First-principles data

LuHBr2 (P63/mmc)
functional: r²SCAN+D3(BJ)
mass per unit volume: 6.652 g/cm3
mean nearest-neighbor separation: 2.502 Å
cell parameter a: 3.715 Å
length of lattice vector c: 14.02 Å
mean Lu-site bond distance (CN = 3): 2.145 Å

Hf2RhAl3 (R-3m)
functional: SCAN
D(E) averaged from about 0.2 eV below to about 0.2 eV above EF: 0.695 states/eV per atom

Ge2SnTe4 (C2/m)
functional: MS1
formation enthalpy: -0.07 eV per atom

Ga2SbS4 (I4/m), +2.4% biaxial strain in the (001) plane, other dimensions held
functional: MACE-MPA-0 (machine-learned potential)
lowest zone-centre optic mode frequency (negative when imaginary): -59.00 cm^-1